[r2SCAN] hexagonal Sc₄InAl [P-6m2, no. 187]: E_form = -0.43 eV per atom
[r2SCAN] tetragonal SrLa₂Bi₉ [P4/mmm, no. 123], Ge_Bi (site 2 of 4), 1 out of 18: lattice parameter along the a axis = 4.992 angstrom, c-axis length = 15.01 angstrom, doped-site bond distance d_avg, averaged over the 12 nearest neighbours = 3.458 angstrom, ΔV_atom/V_atom = -1.540 %
[r²SCAN+rVV10] tetragonal MgPt₂In [P4/mmm, no. 123], Ag_Pt, 1 out of 16: substitution energy E_sub = 1.47 eV
[rev-vdW-DF2] WMo3Se6Te2 [Pmm2], Sb substituting for Te, 1 in 4 (remark: doubtful: the cell isn't fully relaxed): calculated widest DOS gap near the Fermi level EF = 0.442 eV, calculated energy separation between the highest filled and lowest empty states = 0.000 eV
[HSE06] tetragonal Cs₂MnF₂Cl₄ (100) [I4/mmm, no. 139], 13.8 Å thick layer: conduction band minimum below the vacuum level = 5.54 eV
[r2SCAN] monoclinic Cd₅S₂Se₃ [C2, no. 5], Oᵢ×, 40-atom supercell, elemental reference states: formation energy E_f = 0.14 eV
[rev-vdW-DF2] TiTaWAl [F-43m]: electronic DOS in a window of about ±0.4 eV centered on the Fermi energy = 0.657 states/eV per atom
[mBJ] trigonal Cs₂PtF₆ (caesium hexafluoroplatinate(IV)) [P-3m1, no. 164], Sr_Cs, x_Sr = 16.7%: total magnetic moment per cell = 1 Bohr magnetons, largest local magnetic moment (spin contribution) = 0.211 Bohr magnetons
[HSE06] ScAgSnS4 [Imma], Cl substituting for S (next to 1 Ag, 1 Sc and 2 Sn), 1 in 16: calculated widest DOS gap near the Fermi level EF = 0.855 eV, calculated energy separation between the highest filled and lowest empty states = 0.000 eV
[HSE06] cubic Ba₂TiNbO₆ [Fm-3m, no. 225], Pb_Ti, 1 out of 4 (remark: doubtful: it includes the strain energy of another functional's geometry): substitution energy E_sub = 6.65 eV
[HISS] fcc Fe [Fm-3m], Co substituting for Fe, 12.5% Co (remark: doubtful: the run may have ended in a false, metastable or unconverged electronic or spin state): electronic DOS in a window of about ±0.4 eV centered on the Fermi energy = 0.466 states/eV per atom, spin polarisation in the vicinity of the Fermi level = -53.02 %, total magnetic moment per cell = 23.34 Bohr magnetons, largest local magnetic moment (spin contribution) = 3.223 Bohr magnetons
[r2SCAN] trigonal Ti₃Mo₃Ge₂Si [P31m, no. 157], V_Mo×, periodic cell with 27 atoms (remark: doubtful: the result may have an error that comes from the set-up or the analysis): avg. 1NN radial relaxation around the defect (+ outward, − inward) = -0.155 angstrom
[PBEsol] Mg3CdZn3O7 [Cm], neutral Mg vacancy (site 1 of 3), 28-atom cell: largest local magnetic moment (spin contribution) = 0.412 Bohr magnetons
[optB88-vdW] monoclinic ZrTiTe₄ [P2/m, no. 10], V_Te× (next to 2 Ti and 1 Zr), 24-atom supercell, elemental reference states (remark: doubtful: it includes the strain energy of another functional's geometry): formation energy E_f = 1.98 eV
[r2SCAN] orthorhombic W₃MoRu₁₂ [Pmm2, no. 25], V_Ru× (site 5 of 8), periodic cell with 32 atoms: electronic DOS in a window of about ±0.4 eV centered on the Fermi energy = 0.947 states/eV per atom
[LDA] rhombohedral CrZrCN (11-20) [R3m, no. 160], 4.7 Å thick layer (remark: not the ground state; doubtful: it includes the strain energy of another functional's geometry): E_surf = 2.91 J m⁻²
[N12-SX] Ba2SnTe3 [P-3m1]: calculated widest DOS gap near the Fermi level EF = 1.978 eV, calculated energy separation between the highest filled and lowest empty states = 1.978 eV
[HSE06] cubic CaCuBi (110) [F-43m, no. 216], 9.3 Å thick layer (remark: doubtful: it includes the strain energy of another functional's geometry): E_surf = 0.73 J m⁻²
[MS1] tetragonal Co₂PtNi (100) [I4/mmm, no. 139], 7.2 Å thick layer: electron work function = 4.76 eV
[r2SCAN] hexagonal TaNbCAs [P-6m2, no. 187], Bi_As (next to 6 Nb), 1 out of 8: substitution energy E_sub = 2.55 eV
[PBEsol] AgNiTe2 [R-3m], Pb substituting for Ag, 1 in 7 (remark: doubtful): substitution energy E_sub = 0.08 eV
[BEEF-vdW] tetragonal Ti₂Co (100) [I4/mmm, no. 139], 11.8 Å thick layer: net magnetic moment μ = 0.20 Bohr magnetons per atom
[EV93] tetragonal Cu₂ZnBr₄ [I-42m, no. 121]: mh* (harmonic average over directions) = 1.488 m₀
[LDA] tetragonal Pt₃CuAl₂ [P4/mmm, no. 123]: calculated bandgap = 0.00 eV